Computed values

Crystal  Space group  System  Method  Remark  Result
Pd4Pt4Ag  I4/mmm  -  r2SCAN  -  electronic DOS in a window of about ±0.4 eV centered on the Fermi energy 1.352 states/eV per atom; maximum zone-centre vibrational frequency of the computational cell 189.5 cm-1; energy of mixing ΔE<sub>mix</sub> (reference states: Pt<sub>8</sub>Ag and Pd<sub>8</sub>Ag, both in space group I4/mmm) -23.71 meV per atom
Sc<sub>2</sub>Co<sub>4</sub>BCSi<sub>2</sub>  #38  -  HSE06  -  electronic DOS in a window of about ±0.4 eV centered on the Fermi energy 0.244 states/eV per atom; Hill shear modulus 139.4 GPa; isotropic Young's modulus in the Voigt–Reuss–Hill (VRH) scheme 342.2 GPa; maximum zone-centre vibrational frequency of the computational cell 551.1 cm-1; energy of mixing ΔE<sub>mix</sub> (reference states: ScCo<sub>2</sub>BSi and ScCo<sub>2</sub>CSi, both in space group I4mm) -5.847 meV per atom; Poisson's ratio ν<sub>H</sub> in the Hill approximation 0.227
Mn3CoNi2  P4/mmm  -  PBEsol  -  electronic DOS in a window of about ±0.4 eV centered on the Fermi energy 0.825 states/eV per atom; DOS spin polarization near E<sub>F</sub> 14.02 %; maximum zone-centre vibrational frequency of the computational cell 296.9 cm-1; largest local spin magnetic moment μ<sub>spin</sub> 3.441 μB
Fe<sub>6</sub>Al<sub>3</sub>VSi<sub>2</sub>  #65  +1.6% uniaxial strain along [001]  PBEsol  -  electronic DOS in a window of about ±0.4 eV centered on the Fermi energy 0.754 states/eV per atom; strain-induced change in total energy 2.491 meV per atom; applied uniaxial stress (σ > 0 for tension) 4.530 GPa
ZrV<sub>5</sub>Au<sub>2</sub>  #115  -  PBEsol  -  electronic DOS in a window of about ±0.4 eV centered on the Fermi energy 1.304 states/eV per atom; Hill shear modulus 65.95 GPa; isotropic Young's modulus in the Voigt–Reuss–Hill (VRH) scheme 176.6 GPa; maximum zone-centre vibrational frequency of the computational cell 289.2 cm-1; energy of mixing ΔE<sub>mix</sub> (reference states: V<sub>3</sub>Au and Zr<sub>3</sub>Au, both in space group Pm-3n) 65.77 meV per atom; Poisson's ratio ν<sub>H</sub> in the Hill approximation 0.339
Hf3TiSe5Te3  P3m1  -  r²SCAN+rVV10  -  electronic DOS in a window of about ±0.4 eV centered on the Fermi energy 0.257 states/eV per atom
Zr<sub>2</sub>Pd<sub>4</sub>HgAu  #65  -  PBEsol  -  electronic DOS in a window of about ±0.4 eV centered on the Fermi energy 0.447 states/eV per atom; Hill shear modulus 70.93 GPa; isotropic Young's modulus in the Voigt–Reuss–Hill (VRH) scheme 187.9 GPa; maximum zone-centre vibrational frequency of the computational cell 212.4 cm-1; energy of mixing ΔE<sub>mix</sub> (reference states: ZrPd<sub>2</sub>Au and ZrPd<sub>2</sub>Hg, both in space group I4/mmm) -2.060 meV per atom; Poisson's ratio ν<sub>H</sub> in the Hill approximation 0.325
SrCaN<sub>2</sub>H  #2  -  PBEsol  -  electronic DOS in a window of about ±0.4 eV centered on the Fermi energy 0.367 states/eV per atom; Hill shear modulus 22.76 GPa; isotropic Young's modulus in the Voigt–Reuss–Hill (VRH) scheme 58.27 GPa; maximum zone-centre vibrational frequency of the computational cell 1303 cm-1; energy of mixing ΔE<sub>mix</sub> (reference states: Sr<sub>2</sub>N<sub>2</sub>H and Ca<sub>2</sub>N<sub>2</sub>H, both in space group C2/c) 9.016 meV per atom; Poisson's ratio ν<sub>H</sub> in the Hill approximation 0.280
ScCoIr<sub>2</sub>B<sub>2</sub>  #66  +1% biaxial strain in the (010) plane  r²SCAN+SOC  -  electronic DOS in a window of about ±0.4 eV centered on the Fermi energy 0.416 states/eV per atom; strain-induced change in total energy 3.300 meV per atom; half-trace of the in-plane stress tensor (compression negative) 4.363 GPa
CaNbO<sub>3</sub>  #140  -  OFR2  -  electronic DOS in a window of about ±0.4 eV centered on the Fermi energy 0.313 states/eV per atom
niobium tungsten ruthenium silicide (NbWRu6Si4)  I4/mmm, #139  at 6 GPa  optPBE-vdW  -  electronic DOS in a window of about ±0.4 eV centered on the Fermi energy 0.512 states/eV per atom
HfTiAuCu  #99  -  HSE06  -  electronic DOS in a window of about ±0.4 eV centered on the Fermi energy 0.421 states/eV per atom
ordered Ba<sub>0.5</sub>Sr<sub>0.25</sub>Ca<sub>0.25</sub>  #44  -  LDA  -  electronic DOS in a window of about ±0.4 eV centered on the Fermi energy 1.419 states/eV per atom
Sc<sub>4</sub>Bi<sub>3</sub>Te  #65  -  MS1  -  electronic DOS in a window of about ±0.4 eV centered on the Fermi energy 0.367 states/eV per atom
In2Al4N5P  P3m1  -  LDA  -  electronic DOS in a window of about ±0.4 eV centered on the Fermi energy 0.058 states/eV per atom
ordered Hf<sub>0.5</sub>Ti<sub>0.5</sub>B<sub>2</sub>  #191  1 + 1 superlattice  TPSS  doubtful: the average over energy may be far from the value at the Fermi level itself, and can even change the other way  electronic DOS in a window of about ±0.4 eV centered on the Fermi energy 0.124 states/eV per atom